Simulation summary

According to SCAN+rVV10, a neutral Cr vacancy in CrGa3 (P42/mnm) (32-atom cell, Ga-rich) (remark: doubtful: it includes the strain energy of another functional's geometry) has a formation energy E_f of 1.77 eV.
According to LDA, a neutral Sb antisite on the As site (Sb_{As}) (site 3 of 4) in trigonal GaAl₅As₄Sb₂ (#156) (48-atom supercell, elemental reference states) (remark: doubtful: it includes the strain energy of another functional's geometry) has a formation energy E_f of 0.64 eV.
At the mBEEF level, a neutral In vacancy (site 1 of 4) in In4P3Sb (P1) (32-atom cell, from the pure elements) (remark: doubtful: it includes the strain energy of another functional's geometry) shows a formation energy E_f of 2.51 eV.
According to r2SCAN+SOC, a neutral C antisite on the Ge site (C_{Ge}) (next to 2 C) in orthorhombic Ge₂Si₃C₅ (#44) (50-atom supercell, elemental reference states) (remark: doubtful: it includes the strain energy of another functional's geometry) has a formation energy E_f of 0.22 eV.
According to r2SCAN+D3(BJ)-ATM, a neutral As vacancy (V_{As}) (site 3 of 7) in rhombohedral In₅Ga₂As₇ (#160) (42-atom supercell, elemental reference states) (remark: doubtful: it includes the strain energy of another functional's geometry) has a formation energy E_f of 2.73 eV.
At the r²SCAN level, a neutral Ti vacancy (V_{Ti}) in rhombohedral Ti₂TaMo₂ (#166) (35-atom supercell, elemental reference states) shows a formation energy E_f of 3.24 eV.
According to AM05, a neutral Nb-on-Au antisite in Nb2VAu2 (I4/mmm) (25-atom cell, from the pure elements) (remark: doubtful: it includes the strain energy of another functional's geometry) has a formation energy E_f of 0.99 eV.
At the LDA level, a neutral Sb vacancy (V_{Sb}) in tetragonal Au₅AgSb (#123) (28-atom supercell, elemental reference states) (remark: doubtful: it includes the strain energy of another functional's geometry) shows a formation energy E_f of 1.89 eV.